Within SevenNet-l3i5 (machine-learned potential), TiVO4 (I-4m2, #119) is found to have a lowest optical phonon at the zone centre (negative if imaginary) of 19.80 cm⁻¹.
Within PBEsol, Zr_Nb (site 3 of 3) in NbSiC2 (P3m1, #156) (1 in 9) is found to have a density of states within about 0.4 eV of the Fermi level of 0.351 states/eV per atom.
SbGaSe2Te (R3m, #160) was studied in PBE+D3(BJ), where its density of states within about 0.2 eV of the Fermi level equals 0.163 states/eV per atom.
The (10-10) surface of Os (P63/mmc) (14.2 Å film) was studied in PBEsol, where its density of states within about 0.2 eV of the Fermi level equals 0.962 states/eV per atom.
HfZrNbN3 (Imm2, #44) was studied in LDA (remark: doubtful: it includes the strain energy of another functional's geometry), where its formation energy equals -1.93 eV/atom.
Within PBE, a (110)-oriented surface of ordered Zn0.5Cd0.5O (P4/mmm, #123) (9.2 Å film) is found to have a work function of 4.81 eV.
Within PBEsol, a neutral S-on-Sn antisite in ZrSnS4 (Pc) (24-atom cell, from the pure elements) is found to have a formation energy of 2.18 eV.
Within PBE, ordered Ge0.5Sn1.5SiN4 (Pm, #6) is found to have a formation energy of -0.08 eV/atom.